Simulation summary

According to DFT-r2SCAN, NiIrSi2 [Pmn21] has a lattice constant a of 3.449 Å, a lattice constant b of 5.231 Å and a lattice constant c of 5.889 Å.

At the DFT-PBEsol level, Ni substituting for P in rock-salt SnP [Fm-3m] (1 in 16) shows a lattice constant a of 5.488 Å, a mean distance from the doped site to its 6 nearest neighbours of 2.611 Å and a change in volume per atom of -1.323 %.

According to DFT-PBE, the Al_{Ge} defect in a sheet of GeS (substitution level 1/16) has a lattice constant a of 3.691 Å, a lattice constant b of 4.316 Å, a height between the outermost atoms of 2.914 Å, a mean distance from the doped site to its 3 nearest neighbours of 2.361 Å and a change in area per atom of -2.447 %.

According to DFT-PBE, the O_{N} defect (site 5 of 8) in SiGe5N8 [Pm] (substitution level 1/16) has a lattice constant a of 8.058 Å, a lattice constant b of 3.092 Å, a lattice constant c of 8.096 Å, a mean distance from the doped site to its 3 nearest neighbours of 1.924 Å and a change in volume per atom of 1.810 %.

At the DFT-r2SCAN level, Pb3Si5 [Pmm2] shows a lattice constant a of 4.031 Å, a lattice constant b of 4.242 Å and a lattice constant c of 12.56 Å.

At the DFT-PBEsol level, the Zn_{Li} defect in LiBiCl6 [R-3] (substitution level 1/4) shows a lattice constant a of 6.290 Å, a lattice constant c of 17.11 Å, a mean distance from the doped site to its 6 nearest neighbours of 2.447 Å and a change in volume per atom of -0.459 %.

According to r2SCAN+rVV10, Cl substituting for S (site 3 of 3) in Mo4S3Te5 [Cm] (1 in 6) has a lattice constant a of 28.10 Å, a lattice constant b of 3.420 Å, a lattice constant c of 5.896 Å, a mean distance from the doped site to its 3 nearest neighbours of 2.527 Å and a change in volume per atom of 0.480 %.

At the DFT-r2SCAN level, Hf substituting for Nb in Nb2AlC MAX phase [P63/mmc] (1 in 16) shows a lattice constant a of 3.109 Å, a lattice constant c of 14.00 Å, a mean distance from the doped site to its 3 nearest neighbours of 2.229 Å and a change in volume per atom of 0.629 %.

At the DFT-PBE level, the Pb_{In} defect in CuPt-ordered InAlP2 [R3m] (substitution level 1/7) shows a lattice constant a of 4.055 Å, a lattice constant c of 20.08 Å, a mean distance from the doped site to its 4 nearest neighbours of 2.691 Å and a change in volume per atom of 1.528 %.

According to DFT-PBE, awaruite (Ni3Fe) has a lattice constant a of 3.544 Å. When Ni3Fe (Pm-3m) is measured, a = 3.55 Å (cP4).

At the DFT-PBE level, Lu substituting for Ba in tetragonal BaO2 [I4/mmm] (1 in 8) shows a lattice constant a of 3.826 Å, a lattice constant c of 6.881 Å, a mean distance from the doped site to its 10 nearest neighbours of 2.581 Å and a change in volume per atom of -0.997 %.

According to DFT-PBE, Ge2Si3 [C2/m] has a lattice constant a of 13.09 Å, a lattice constant b of 3.946 Å and a lattice constant c of 9.668 Å.